Calculated properties

formula	space group	system	functional	remark	result
CdSnSSe	P2/m	(001)-plane biaxial strain: -2.4%, cell clamped out of plane	PBEsol	-	E(ε) − E(0) 13.19 meV per atom; average in-plane stress (tensile positive) -3.842 GPa
Fe₁₅Pt	Pm-3m	+0.5% [001] uniaxial strain	MACE-MPA-0 (machine-learned potential)	-	E(ε) − E(0) 0.130 meV per atom; σ_uniaxial (tensile > 0) 0.669 GPa
silver dicyanamide (AgC₂N₃)	Pnma	+1.5% (001) biaxial strain	SevenNet-l3i5 (machine-learned potential)	doubtful: it relaxed to a cell whose proportions differ from the given one's by over 8%	E(ε) − E(0) 0.406 meV per atom; average in-plane stress (tensile positive) 0.220 GPa
MoSi4C5	R3m	+1% biaxial strain in the (0001) plane, other dimensions held	MACE-MPA-0 (machine-learned potential)	-	E(ε) − E(0) 3.243 meV per atom; average in-plane stress (tensile positive) 4.685 GPa
PtCo₄Ti	F-43m	-1.5% (111) biaxial strain	SevenNet-l3i5 (machine-learned potential)	-	E(ε) − E(0) -0.319 meV per atom; average in-plane stress (tensile positive) -3.593 GPa
Ga₂Mn₂Y₂B	C2/m	+0.5% (100) biaxial strain	PET-OMAD-S (machine-learned potential)	-	E(ε) − E(0) 0.551 meV per atom; average in-plane stress (tensile positive) 0.868 GPa
Al₆Si₅	R-3c	[0001] axis strained by +2%, remaining dimensions unchanged	PET-OMat-S (machine-learned potential)	-	E(ε) − E(0) 3.793 meV per atom; σ_uniaxial (tensile > 0) 3.074 GPa
AlFe₂Ti	P4/mmm	-2.25% (100) biaxial strain	PET-OMat-S (machine-learned potential)	-	E(ε) − E(0) 12.67 meV per atom; average in-plane stress (tensile positive) -7.512 GPa
Sn₃Pb₄S₆Se	Cm	-2% [010] uniaxial strain	SG4	-	E(ε) − E(0) 1.906 meV per atom; σ_uniaxial (tensile > 0) -1.187 GPa
CaSnO3	R-3	-4.5% biaxial strain in the (0001) plane, other dimensions held	r2SCAN	-	E(ε) − E(0) 73.45 meV per atom; average in-plane stress (tensile positive) -20.80 GPa
FeCo5Ga4	P4/mmm	-0.8% biaxial strain in the (100) plane	SevenNet-0 (machine-learned potential)	-	E(ε) − E(0) 0.554 meV per atom; average in-plane stress (tensile positive) -0.925 GPa
Co2Ni2Cu3	Imm2	-0.5% uniaxial strain along [001]	MACE-MPA-0 (machine-learned potential)	-	E(ε) − E(0) 0.198 meV per atom; σ_uniaxial (tensile > 0) -1.131 GPa
Ba2NiPtRu2Ge4	P-4m2	+2.25% biaxial strain in the (001) plane, other dimensions held	PET-MAD-S 1.6 (machine-learned potential)	-	E(ε) − E(0) 12.56 meV per atom; average in-plane stress (tensile positive) 3.946 GPa
high quartz (silica)	-	-1.6% [0001] uniaxial strain	LDA	-	E(ε) − E(0) 1.080 meV per atom; σ_uniaxial (tensile > 0) -1.485 GPa
tin niobate (SnNb₂O₆)	C2/c	-1.2% [100] uniaxial strain	PET-MAD-S 1.6 (machine-learned potential)	-	E(ε) − E(0) 0.728 meV per atom; σ_uniaxial (tensile > 0) -1.505 GPa
Ba4AsS3	Pm-3m	+1.2% biaxial strain in the (111) plane	PET-MAD-S 1.6 (machine-learned potential)	-	E(ε) − E(0) 2.163 meV per atom; average in-plane stress (tensile positive) 0.862 GPa
Lu₂Br₅	P2₁/m	-1.5% [010] uniaxial strain	rVV10	-	E(ε) − E(0) 1.096 meV per atom; σ_uniaxial (tensile > 0) -0.862 GPa
Ca3SiO	Pnma	+0.5% biaxial strain in the (010) plane	r2SCAN	-	E(ε) − E(0) 0.391 meV per atom; average in-plane stress (tensile positive) 0.744 GPa
Ga₂Mn₂Si	P-3m1	-1% (0001) biaxial strain	PET-OMat-S (machine-learned potential)	-	E(ε) − E(0) 2.231 meV per atom; average in-plane stress (tensile positive) -2.496 GPa
Co₄FeZr	F-43m	-2.4% (001) biaxial strain	EAM (force field)	-	E(ε) − E(0) 11.22 meV per atom; average in-plane stress (tensile positive) -6.195 GPa
iridium oxide (IrO₂)	Pa-3	-1.5% (001) biaxial strain	PET-OMat-S (machine-learned potential)	-	E(ε) − E(0) 6.211 meV per atom; average in-plane stress (tensile positive) -6.759 GPa
Na2ZrSeO6	R-3	+2% biaxial strain in the (0001) plane, other dimensions held	PET-OMat-S (machine-learned potential)	-	E(ε) − E(0) 9.222 meV per atom; average in-plane stress (tensile positive) 6.163 GPa
magnesium metasilicate post-perovskite	Cmcm	[100] axis strained by +2.4%, remaining dimensions unchanged	PBEsol	-	E(ε) − E(0) 7.839 meV per atom; σ_uniaxial (tensile > 0) 13.00 GPa
CdTl4P4Se	R3m	+3.6% uniaxial strain along [1-100]	SevenNet-0+D3(BJ) (machine-learned potential)	-	E(ε) − E(0) 4.335 meV per atom; σ_uniaxial (tensile > 0) 1.442 GPa
Ge7Si	P-4m2	-2.4% biaxial strain in the (001) plane, other dimensions held	Tersoff (force field)	-	E(ε) − E(0) 15.83 meV per atom; average in-plane stress (tensile positive) -4.998 GPa
Mo5Cr	C2/m	+1% uniaxial strain along [010]	MACE-MPA-0 (machine-learned potential)	-	E(ε) − E(0) 1.816 meV per atom; σ_uniaxial (tensile > 0) 3.849 GPa
stannite copper cadmium tin sulfide	-	+1% [110] uniaxial strain	PET-OMat-S (machine-learned potential)	-	E(ε) − E(0) 0.456 meV per atom; σ_uniaxial (tensile > 0) 0.675 GPa
AlGa₃As₃Sb	R3m	(0001)-plane biaxial strain: +2.4%, cell clamped out of plane	r2SCAN	-	E(ε) − E(0) 13.56 meV per atom; average in-plane stress (tensile positive) 3.608 GPa
AgPS	Pnma	sheared by +4.5% between the [010] and [100] axes	PET-OMAD-S (machine-learned potential)	-	E(ε) − E(0) 1.155 meV per atom; shear stress component 0.373 GPa
Mg4TiSnO8	P-1	-1.5% biaxial strain in the (001) plane	rigid-ion Morse (force field)	-	E(ε) − E(0) 4.135 meV per atom; average in-plane stress (tensile positive) -3.534 GPa
theta-alumina	C2/m	sheared by +1.12% between the [100] and [010] axes	PET-OMAD-S (machine-learned potential)	-	E(ε) − E(0) 0.443 meV per atom; shear stress component 1.334 GPa
CuTcF₆	R-3	+0.75% (0001) biaxial strain	PBEsol	-	E(ε) − E(0) -0.069 meV per atom; average in-plane stress (tensile positive) 0.290 GPa